Simulation summary

r²SCANh predicts that tetragonal Ga16FeBi7S32 (space group #79) (remark: the magnetic order is undecided) has a max. atomic moment of 3.73 μB and a net magnetization of 0.04 T. r²SCAN+rVV10 gives monoclinic Ho3Te2Se2 (space group #12) a density of 7.57 g/cm^3, an energy relative to competing phases of 7 meV atom⁻¹ and a DOS at the Fermi level of 0.26 per eV per atom. DFT (r2SCAN) predicts that CaB2 (space group P6/mmm) has a calculated energy gap of 0.00 eV. DFT (r2SCAN) gives monoclinic WTi5C6 (space group #12) a shear modulus of elasticity of 215 GPa and a Young's modulus of 515 GPa.